Computed values

Calculations on orthorhombic MgCoO2 (100) (Pmn21, #31) (8.2-Å-thick slab) with PET-OMat-S (machine-learned potential) (remark: not the ground state) yield a specific surface energy of 1.1 J/m².

With r2SCAN, we obtain for LaSiGeNbO8 (I-4m2) an elastic stiffness coefficient c33 of 389.6 GPa, an elastic stiffness coefficient c44 of 64.68 GPa, a maximum zone-centre vibrational frequency of the computational cell of 1034 cm⁻¹, a Poisson's ratio νH in the Hill approximation of 0.330, a longitudinal sound speed in the polycrystalline material of 7.422 km/s and a shear sound speed (polycrystalline) of 3.738 km/s.

Calculations on an Al_Ge center in triclinic GeSi5 (P-1, #2) (1 out of 4) with PBE yield a unit-cell parameter a of 3.895 angstrom, a lattice parameter b of 6.779 angstrom, a cell length c of 10.36 angstrom, an average distance from the dopant site to its 4 nearest neighbors of 2.445 angstrom and a volumetric strain based on volume per atom of 0.485 %.

Calculations on a S_As center (site 1 of 4) in monoclinic Ga3PAs2 (Cm, #8) (1 out of 8) with PBE+D3(BJ) yield a substitution energy of 0.1 eV.

Calculations on a Sn_Ga center (site 3 of 4) in rhombohedral Ga4PbSi (R3m, #160) (25% Sn doping) with PBE yield an electronic DOS in a window of about ±0.4 eV centered on the Fermi energy of 0.462 states/eV per atom.

Calculations on monoclinic In6Sn (C2/m, #12) with PBEsol yield a volume of 26 Å^3/atom.

With r2SCAN, we obtain for a neutral Vac_Al center (site 3 of 6) in trigonal Al3AsSb2 (P3m1, #156) (supercell of 48 atoms) (remark: doubtful: the moment doesn't fit the electron count, so bands are partly filled on this k-mesh) a total spin moment ms of the cell of 0.873 μB and a maximum local spin moment of 0.223 μB.

With PBE, we obtain for the (11-20) surface of Ag2CeAs2 (P-3m1) (4.4 Å film) an E_vac − E_VBM of 4.2 eV.